Computed values

compound  symmetry  system  method  result
CaCo2B2O  #139  -  DFT (PBEsol)  a-axis lattice constant 3.460 angstrom; unit-cell parameter c 10.14 angstrom; crystal density 5.351 g/cm^3; mean nearest-neighbour (NN) spacing 1.841 angstrom; mean bond length at the O site for 2-fold coordination 1.534 angstrom
La2Ir2Ni  #12  -  r2SCAN meta-GGA  a-axis lattice constant 9.651 angstrom; lattice parameter b 5.675 angstrom; unit-cell parameter c 4.278 angstrom; crystal density 11.40 g/cm^3; mean nearest-neighbour (NN) spacing 2.714 angstrom; mean bond length at the Ni site for 4-fold coordination 2.541 angstrom
SnPtS2Se2  #12  uniaxial strain ∥ [001]: +1.6%  r²SCAN+D3(BJ)  a-axis lattice constant 13.24 angstrom; lattice parameter b 3.660 angstrom; unit-cell parameter c 6.447 angstrom; crystal density 6.356 g/cm^3; mean nearest-neighbour (NN) spacing 2.483 angstrom; shortest S nearest-neighbour distance 2.415 angstrom
MgBe5S2Te4  #156  uniaxial strain ∥ [0001]: -1.5%  HSE06 hybrid DFT  a-axis lattice constant 3.901 angstrom; unit-cell parameter c 19.08 angstrom; crystal density 4.253 g/cm^3; mean nearest-neighbour (NN) spacing 2.299 angstrom; shortest Te nearest-neighbour distance 2.387 angstrom; longest Te–X distance (X = first-shell neighbor) 2.635 angstrom
ZnSiN2  #122  biaxially strained by -2% in the (110) plane  r2SCAN meta-GGA  a-axis lattice constant 4.426 angstrom; unit-cell parameter c 8.133 angstrom; crystal density 5.067 g/cm^3; mean nearest-neighbour (NN) spacing 1.798 angstrom; shortest Si nearest-neighbour distance 1.729 angstrom; longest Si–X distance (X = first-shell neighbor) 1.737 angstrom
ZrSn2S4Se2  #156  uniaxial strain ∥ [11-20]: -3%  r²SCAN+D3(BJ)  a-axis lattice constant 3.702 angstrom; unit-cell parameter c 18.15 angstrom; crystal density 4.832 g/cm^3; mean nearest-neighbour (NN) spacing 2.577 angstrom; shortest Se nearest-neighbour distance 2.655 angstrom; longest Se–X distance (X = first-shell neighbor) 2.701 angstrom
Mg3Ir2Ag  #123  -  r2SCAN meta-GGA  a-axis lattice constant 3.180 angstrom; unit-cell parameter c 9.307 angstrom; crystal density 9.970 g/cm^3; mean nearest-neighbour (NN) spacing 2.690 angstrom; mean bond length at the Mg site for 14-fold coordination 2.914 angstrom
NaRbBi2S4  C2  -  r2SCAN meta-GGA  a-axis lattice constant 8.748 angstrom; lattice parameter b 8.949 angstrom; unit-cell parameter c 7.160 angstrom; crystal density 4.615 g/cm^3; mean nearest-neighbour (NN) spacing 2.706 angstrom; conventional unit-cell parameter β 122.8 degrees
AlB3N4  P-43m  +3% uniaxial strain along [111]  r2SCAN meta-GGA  a-axis lattice constant 3.852 angstrom; crystal density 3.357 g/cm^3; mean nearest-neighbour (NN) spacing 1.635 angstrom; shortest N nearest-neighbour distance 1.614 angstrom; longest N–X distance (X = first-shell neighbor) 1.801 angstrom; average lateral strain -0.409 %
ZrTi3N2  #74  -  r2SCAN meta-GGA  a-axis lattice constant 6.194 angstrom; lattice parameter b 6.999 angstrom; unit-cell parameter c 7.341 angstrom; crystal density 5.486 g/cm^3; mean nearest-neighbour (NN) spacing 2.106 angstrom; shortest Zr nearest-neighbour distance 2.184 angstrom
Rb2CsKAg4S4  #12  -  HSE06 hybrid DFT  a-axis lattice constant 21.22 angstrom; lattice parameter b 4.393 angstrom; unit-cell parameter c 7.642 angstrom; crystal density 4.499 g/cm^3; mean nearest-neighbour (NN) spacing 2.856 angstrom; conventional unit-cell parameter β 110.8 degrees
C2N2  Pbca  at 2 GPa  HSE06+D3  a-axis lattice constant 5.742 angstrom; lattice parameter b 6.811 angstrom; unit-cell parameter c 5.931 angstrom; crystal density 1.490 g/cm^3; mean nearest-neighbour (NN) spacing 1.152 angstrom; shortest C nearest-neighbour distance 1.152 angstrom
Cd2SSe  #115  biaxially strained by +1.5% in the (110) plane  r2SCAN meta-GGA  a-axis lattice constant 4.236 angstrom; unit-cell parameter c 6.097 angstrom; crystal density 5.102 g/cm^3; mean nearest-neighbour (NN) spacing 2.589 angstrom; shortest Cd nearest-neighbour distance 2.569 angstrom; longest Cd–X distance (X = first-shell neighbor) 2.651 angstrom
Ag6TeSe6  R-3m  -  r2SCAN meta-GGA  a-axis lattice constant 12.14 angstrom; unit-cell parameter c 7.403 angstrom; crystal density 6.585 g/cm^3; mean nearest-neighbour (NN) spacing 2.588 angstrom
Cu2Si  Immm  -  r2SCAN meta-GGA  a-axis lattice constant 2.738 angstrom; lattice parameter b 3.537 angstrom; unit-cell parameter c 7.399 angstrom; crystal density 7.193 g/cm^3; mean nearest-neighbour (NN) spacing 2.463 angstrom
Pb4SSe3  #47  -  r2SCAN meta-GGA  a-axis lattice constant 4.327 angstrom; lattice parameter b 6.146 angstrom; unit-cell parameter c 8.659 angstrom; crystal density 7.915 g/cm^3; mean nearest-neighbour (NN) spacing 3.044 angstrom